Computed values

Q: What does r2SCAN give for a Zn atom (bonded to 4 O; 3.54 Å from the defect) at interstitial H (charge -1; as a hydroxyl; nearest metals Ga at 2.5 Å, Zn at 2.6 Å, Zn at 2.7 Å, Zn at 2.8 Å and Ga at 2.8 Å) in a-GaZnO (Ga:Zn = 1:2) (remark: not checked against measurements; a learned potential made the glass; metals trap two of the electrons, and in HSE06 such forms are almost never as stable as charge +1; without the cell's charged background, about 0.2 eV higher per unit of positive charge; with the core hole its sign may differ)?
A: The Zn 1s XPS binding energy shift (initial-state approximation) referenced to the mean of all Zn sites in the defect-free film is -0.02 eV and the initial-state Zn 1s core-level binding energy shift relative to the same atom in the defect-free structure is -0.25 eV.

Task: estimate the r2SCAN ΔSCF result for Al on Y's site next to Zr on Y's site in cubic Y2O3 in Ia-3 (charge +1, on the Y site with 6 O at 2.28 Å and the Y site with 6 O at 2.25 to 2.33 Å, atom: Zr with 6 O at 2.02 to 2.21 Å, part of the defect) (remark: such values missed their lab check, which had only other elements).
Answer: Zr 3d core-level binding energy shift relative to substitutional Zr on the Y site in charge state +1 -0.43 eV, initial-state term of ΔEB(Zr 3d) (reference: Zr on the Y site, defect charge +1) -0.48 eV and core-hole screening contribution to the Zr 3d binding-energy shift with respect to substitutional Zr_Y with charge +1 0.05 eV

Q: What does collision-limit rate theory on ωB97M-V//ωB97X-D3(BJ) give for the homogeneous gas reaction in which HfH3F and BH3 swap ligands to yield HfH4 and BH2F (remark: not checked against measurements; no saddle was found, and the real rate may be far lower; the pair may be trapped as a complex)?
A: The upper bound on log10(reaction probability per collision) at 100 °C (high-pressure limit) is -14.6, the upper bound on log10(reaction probability per collision) at 200 °C (high-pressure limit) is -11.6, the upper bound on log10(reaction probability per collision) at 300 °C (high-pressure limit) is -9.6 and the upper bound on log10(reaction probability per collision) at 400 °C (high-pressure limit) is -8.2.

Task: estimate the LAK on r2SCAN geometries result for an In atom (bonded to 5 O at 2.10 to 2.22 Å) in a-InGaO (In:Ga = 1:2) (defect-free, quenched sample 5) (remark: such values missed their lab check, which had only other elements; a learned potential made the glass).
Answer: ¹¹⁵In NMR quadrupolar coupling parameter C_Q 189 MHz

Q: What does r2SCAN ΔSCF on HSE06 geometries give for an added Al atom (bonded to 3 N at 1.84 to 1.91 Å; 2.1 Å into the amorphous Si3N4 from the interface) at a Si dangling bond (backed by three N) with Al in place of the Si (charge -1; spin moment 1 μB; 2.1 Å into the amorphous Si3N4 from the interface) in a stack of SiO2 on the Si3N4 substrate (remark: atoms' shifts narrowly missed their lab check; one small model of the interface; the mean of any spin-split line)?
A: The Al 2p core-level binding energy referenced to the a-Si3N4 VBM (calibrated against one experimental line) is 71.58 eV.

Q: What does harmonic transition-state theory on RPBE//rev-vdW-DF2 give for scission of surface-bound Hf(CH3O)(CH3) into surface-bound Hf(CH3O) and CH3 on the Hf/N termination of HfN(100)?
A: The log10 of the forward rate constant in s⁻¹ at 200 °C is -3.0, the log10 of the forward rate constant in s⁻¹ at 300 °C is -0.2, the log10 of the forward rate constant in s⁻¹ at 400 °C is 1.8 and the lg(k_rev/s⁻¹) at 300 °C, site-normalised, unit coverages is 5.8.

Q: What does LAK on r2SCAN geometries give for a Zn atom (bonded to 4 O; 3.78 Å from the defect) (the higher in coupling of 2 such) at an O vacancy (charge +2; the missing O was bonded to 1 Ga and 2 Zn; nearest metals Zn at 2.0 Å, Zn at 2.7 Å, Ga at 2.7 Å, Zn at 2.8 Å and Zn at 3.0 Å) in amorphous Ga-Zn oxide (Ga:Zn = 1:5) (remark: such values missed their lab check; a learned potential made the glass; includes a lasting rearrangement of the glass)?
A: The C_Q(⁶⁷Zn) is 16.5 MHz.

Q: What does HSE06 give for Cd_Ge in rutile germanium dioxide (charge -1, spin 1/2, about D2h symmetry, nucleus: Cd with 6 O at 2.07 to 2.11 Å, part of the defect and with the most spin) (remark: the isotropic part lacks core polarization)?
A: The smallest-magnitude eigenvalue of the ¹¹¹Cd hyperfine tensor A is 357 MHz, the second-largest-magnitude principal value of the ¹¹¹Cd hyperfine tensor is 357 MHz and the largest-magnitude principal value of the ¹¹¹Cd hyperfine tensor is 635 MHz.

Q: What does PBE0-D3(BJ)//ωB97X-D3(BJ) give for gaseous As(NEt2)2(OH) (name: bis(diethylamino)(hydroxy)arsine) (remark: not checked against measurements; the ion is at best metastable)?
A: The EA_adiab is -0.52 eV and the anion VDE is 1.37 eV.

Task: estimate the harmonic transition-state theory on optB88-vdW//rev-vdW-DF2 result for CH3CH2C(ads) → CH3CHC(ads) + H(ads) on Al/Cu-terminated η2-CuAl(001) in the b < c < a axis setting (remark: the same calculation in rev-vdW-DF2 missed its lab check on barriers).
Answer: log10 of the forward rate constant in s⁻¹ at 200 °C 2.4, log10 of the forward rate constant in s⁻¹ at 300 °C 4.2, log10 of the forward rate constant in s⁻¹ at 400 °C 5.5 and lg(k_rev/s⁻¹) at 300 °C, site-normalised, unit coverages 4.4

Task: estimate the DD-PBE0 on HSE06 geometries result for the Zr_Hf-C_O complex in orthorhombic hafnium oxide (HfO2) in Pca2_1 (charge +1, spin 1/2, on the O site with 4 Hf at a mean 2.18 Å, about C1 symmetry, nucleus: Hf with 6 O at 2.02 to 2.35 Å and 1 C at 2.52 Å, 2.52 Å from the atom with the most spin) (remark: the electron may be partly the host's own; the isotropic part lacks core polarization).
Answer: ¹⁷⁷Hf Fermi contact hyperfine interaction 27.9 MHz and dipolar ¹⁷⁷Hf hyperfine coupling constant T (A∥ = a_iso + 2T) 6.92 MHz

Task: estimate the binary-encounter-Bethe (BEB) theory on Hartree-Fock orbitals with an ωB97M-V threshold result for gaseous Co(MeCp)(CO) (name: carbonyl(methylcyclopentadienyl)cobalt) (remark: not checked against measurements).
Answer: total electron-impact ionization cross section Q_ion(8 eV) 0.104 Å², total electron-impact ionization cross section Q_ion(10 eV) 0.747 Å², total electron-impact ionization cross section Q_ion(12 eV) 1.69 Å² and total electron-impact ionization cross section Q_ion(15 eV) 3.05 Å²

Task: estimate the optB88-vdW on rev-vdW-DF2 geometries result for an ordered monolayer of the phosphonic acid C11H23O3P (R-PO(OH)2 → RPO3H* + ½ H2, R = undec-10-enyl) on clean Ag(111) (3.97 molecules per nm², 2 per cell) (remark: not checked against measurements).
Answer: reaction energy per molecule relative to the uncoated surface and gas-phase molecules (negative = favorable) -2.43 eV

Q: What does PBEsol give for N atoms dispersed at random in the lattice interstices of tetragonal Al3Ru2 in I4/mmm (6.0 per 100 lattice sites)?
A: The density of states at the Fermi level is 0.16 states/(eV atom).

Q: What does PBE0-D3(BJ)/SMD//B3LYP-D4 with no outer waters and a literature proton hydration energy give for the aqueous equilibrium [Bi(C6H5O7)(H2O)4] ⇌ [Bi(C6H4O7)(H2O)3]⁻ + H2O + H⁺ (ligand, in any protonation state: citrate) (remark: the same calculation in ωB97M-V/SMD missed its lab check; the method's mean absolute error on like measurements is 4.1 log units)?
A: The pK_a at 25 °C is 7.7.

Q: What does HSE06 give for the Sn_Zn-Mg_Zn complex in zincite (zinc oxide) (charge +1, spin 1/2, about Cs symmetry, nucleus: O with 1 Mg at 1.96 Å and 3 Zn at 1.97 to 2.02 Å, 3.18 Å from the atom with the most spin) (remark: probably depends on the cell's size)?
A: The ¹⁷O principal hyperfine coupling constant (smallest in magnitude) is -23.0 MHz, the intermediate-magnitude principal value of the ¹⁷O hyperfine tensor is -23.0 MHz, the ¹⁷O principal hyperfine coupling constant (largest in magnitude) is -26.6 MHz and the core-polarisation term of the isotropic ¹⁷O HFCC is 0.32 MHz.

Task: estimate the r2SCAN result for cleavage along the (011) plane of orthorhombic platinum silicide (PtSi) in Pnma (MnP-type structure, axes b < a < c, cut between atomic planes 1.03 Å apart, with Si outermost on both sides) (remark: in r2SCAN the structure is unstable, or nearly so, even before it's strained).
Answer: bonds cut per unit area of the cleavage plane 30.7 per nm²

Task: estimate the RPBE on r2SCAN geometries result for Ga diffusing by the vacancy mechanism in orthorhombic rhodium silicide (RhSi) in Pnma (on Si's site, paired with a vacancy of Si, axes b < a < c) (remark: the same calculation in r2SCAN missed its lab check).
Answer: Ea for diffusion at constant cv 0.76 eV

Q: What does RPBE//rev-vdW-DF2 give for I* on Ru(0001) with 2.9 pre-adsorbed CH2CHCH2* per nm² (1.02 nm² cell) (remark: the same calculation in rev-vdW-DF2 missed its lab check on clean surfaces)?
A: The ΔE_ads (negative for stable adsorption) is -2.73 eV and the E_ads − E_ads(clean surface), positive if weaker is 0.24 eV.

Q: What does r2SCAN+rVV10//rev-vdW-DF2 give for the surface reaction SiH3Cl* → SiH2Cl* + H* on silicon-terminated CoSi2(111) precovered with 3.6 CO/nm² (1.12 nm² cell) (remark: the same calculation in rev-vdW-DF2 missed its lab check on clean surfaces' barriers; DFT didn't follow the whole path)?
A: The reaction barrier measured from the adsorbed reactant is 0.78 eV, the Ea,rev (from separately adsorbed products) is 1.39 eV and the transition-state level on the energy profile, with the gas-phase reactant as zero is 0.40 eV.

Q: What does LAK on r2SCAN geometries give for wurtzite-phase CdS (P6_3mc) with an Br concentration of 5.5×10²⁰ cm⁻³ (2.78% of the S sites) (periodic array of neutral dopants, at the undoped r2SCAN+rVV10 lattice, no spin-orbit coupling) (remark: not checked against measurements)?
A: The rms electron–impurity matrix element times supercell volume at momentum transfer 0.47 Å⁻¹, 0.85 eV from the band edge is 61 eV Å³.

Q: What does DD-r2SCAN + one-dimensional multiphonon theory with HSE06 coupling give for Nb_Cd in zinc-blende cadmium telluride (net spin 1 μB at charge +2 and 2 μB at charge +1) (remark: other routes probably dominate; depends on where the coupling is taken; such values missed their lab check badly, and real capture can be far faster)?
A: The direct NMP hole capture cross section, 300 K, charge state +1 is 3.5e-22 cm².

Q: What does LAK on r2SCAN geometries give for an O atom (of a hydroxyl; neighbours Ga at 1.87 Å (which has 4 O), Ga at 1.88 Å (4 O); H at 1.014 Å; 1.01 Å from the defect) at interstitial H (charge +1; as a hydroxyl; nearest metals Ga at 2.3 Å, Ga at 2.4 Å, Ga at 2.7 Å, Ga at 2.8 Å and In at 2.9 Å) in a-InGaO (In:Ga = 1:1) (remark: such values missed their lab check; a learned potential made the glass)?
A: The ¹⁷O quadrupolar coupling constant C_Q is 6.55 MHz and the EFG asymmetry parameter η is 0.28.

Task: estimate the HSE06 result for Li_i in monoclinic BiSbTe3 in P2/m (an ordered alloy).
Answer: Li–Te nearest-neighbour bond length for charge +1 2.90 Å

Task: estimate the HSE06-D3(BJ)//r2SCAN+rVV10 result for the etch step (*Ge)2GeI2 + I2(g) → (*Ge)GeI3 + *GeI (I2 breaking the Ge-Ge back bond; once the site has reacted with 1 HI) on mono-H-terminated Ge(111), one H per top-layer Ge (1.25 nm² cell) (remark: r2SCAN+rVV10 missed its lab check on barriers; a lower path may exist; other bonds change too).
Answer: intrinsic barrier from the adsorbed state 1.52 eV, TS energy relative to separated reactants 0.73 eV and overall barrier height, max(Ej − Ei) for state j after state i 1.52 eV

Task: estimate the DD-RSH-CAM result for Ta_Zn in ordered inverse spinel zinc orthostannate in P4_122 (on the 4a site with 6 O neighbours at a mean 2.13 Å) (remark: a lower state may be missing).
Answer: ZPL (h⁺ capture at q = +2) 4.12 eV, lattice relaxation energy for hole capture by the +2 charge state 1.05 eV, mean energy of the phonons coupled to hole capture by a centre of charge +2 75 meV, Huang–Rhys factor (lower bound) for hole capture in the +2 charge state 14.1, classical barrier ΔEb for non-radiative hole capture in the +2 charge state 2.24 eV and PL band maximum ħω_max for radiative capture of a VBM hole in charge state +2 3.07 eV

Task: estimate the rev-vdW-DF2 result for the reaction H2* → 2 H* on Al/Ir-terminated IrAl(110) precovered with 8.8 Cl per nm² (1.02 nm² cell) (remark: this method missed its lab check on clean surfaces' barriers; the surface itself rearranges; the barrier may be too low, as DFT didn't follow the whole path).
Answer: Ea,rev (from separately adsorbed products) 1.82 eV

Q: What does r2SCAN molecular dynamics give for a knocked-on boron atom in boron nitride (BN) (hexagonal BN structure, bonded to 3 N, 192-atom cell at 0 K, at r2SCAN+rVV10's lattice, kicked along [1 -0.49 -0.51 -0.02], 31° from pointing at a bonded neighbour, on a line that passes 0.1 Å from the B atom 2.5 Å ahead, one trajectory after a recoil of 67.5 eV)?
A: The distance of the primary knock-on atom (PKA) from its initial position at 2.28 fs is 0.75 Å, the distance of the primary knock-on atom (PKA) from its initial position at 2.97 fs is 0.95 Å, the distance of the primary knock-on atom (PKA) from its initial position at 4.51 fs is 1.35 Å, the distance of the primary knock-on atom (PKA) from its initial position at 7.01 fs is 1.91 Å, the distance of the primary knock-on atom (PKA) from its initial position at 10.26 fs is 2.14 Å and the distance of the primary knock-on atom (PKA) from its initial position at 15.11 fs is 2.01 Å.

Q: What does r2SCAN+rVV10 on rev-vdW-DF2 geometries give for an ordered monolayer of the phosphonic acid C4H11O3P (R-PO(OH)2 → RPO3H* + H*, R = butyl, H* on a surface anion) on unfunctionalized MgO(100) (3.25 molecules per nm², 2 per cell) (remark: not checked against measurements)?
A: The reaction energy per molecule relative to the uncoated surface and gas-phase molecules (negative = favorable) is -2.81 eV.

Task: estimate the HSE06 result for Ti_Al in 2H-aluminum nitride (charge -1, spin 1, about C3v symmetry, nucleus: Al with 4 N at 1.85 to 1.92 Å, 2.93 Å from the atom with the most spin, mean of 3 alike).
Answer: N↑ − N↓ in the atom's Voronoi cell 0.019 electrons, Ns↑ − Ns↓ in the atom's PAW sphere 0.002 electrons, atomic p spin population ρp (PAW sphere) 0.001 electrons and integrated d spin density inside the atomic PAW sphere 0.004 electrons

Q: What does r2SCAN give for an O atom (bonded to 2 Ga and 1 Zn; 3.11 Å from the defect) at an O vacancy with one H 2.2 Å away (charge -1; as H on metal; the missing O was bonded to 2 Ga and 1 Zn; the metals nearest to the vacant site are Ga at 1.6 Å, Zn at 1.7 Å, Ga at 2.7 Å, Zn at 3.1 Å and Zn at 3.2 Å) in amorphous In-Ga-Zn oxide (In:Ga:Zn = 1:1:2) (remark: such values missed their lab check; a learned potential made the glass; metals trap two of the electrons, and in HSE06 such forms are almost never as stable as charge +1; includes a lasting rearrangement of the glass)?
A: The ¹⁷O quadrupolar coupling constant C_Q is 4.12 MHz and the EFG asymmetry parameter η is 0.46.

Q: What does r2SCAN on r2SCAN+rVV10 geometries give for a Hf atom (bonded to 4 Cl, and to 2 N of the surface) of intact adsorbed HfCl4 on bare (10-10) β-Si3N4 (coverage 0.76 per nm²) (remark: partly dissociated, with a bond stretched by over 18%; at best metastable, as a reacted form is lower)?
A: The ground-state QTAIM charge of Hf is 2.38 e.